Calculated properties

Compound & Symmetry & Case & Method & Calculated energy band gap [eV] & experimental value \\
\hline
PbSiAs$_2$ & R3m, #160 & ε$_{biax}$ = -0.75% in the (0001) plane & revPBE+D3(BJ) & 0.00 & - \\
Pd6GeSi2 & P-6 & - & PBE+D2 & 0.00 & - \\
ordered Hf$_{0.75}$Zr$_{0.25}$O$_2$ & Pmm2, #25 & - & PBE0@PBE & 7.11 & - \\
Mg$_3$Zn$_2$CdSe$_6$ & P31m, #157 & - & HSEsol & 2.52 & - \\
HfSSe & - & sheet, in-plane ε$_{xx}$ = ε$_{yy}$ = +2.4% & HSE06@PBE & 1.88 & - \\
KBiTi$_2$O$_6$ & Pmm2, #25 & - & GGA-PBE & 2.64 & K0.5Bi0.5TiO3 (alloy, P4mm): optical gap 3.01 eV (ceramic, direct, UV-visible) \\
RuNiAl$_2$ & P4mm, #99 & uniaxial ε_[001] = +1.5%, ε$_⊥$ = 0 & GGA-PBE & 0.00 & - \\
BaSnO$_2$ & P4mm, #99 & - & HSE06@PBE & 1.50 & - \\